α-cristobalite SiO2(101) with 4.9 single silanols per nm², surface O atom (bonded to Si, and to W of the adsorbate; 0.1 Å above the adsorbate-free surface's top heavy atom) beside the adsorbed product of the step O-WF5* + H2O2 → O-WF4(OOH)* + HF (earlier: WF6 binds at O-H and loses F as HF), coverage 0.61 per nm²; r2SCAN+rVV10 (remark: the product may have lower forms); d_O-Si: 1.64 Å; interatomic distance of the O-W bond (substrate to adsorbate): 1.84 Å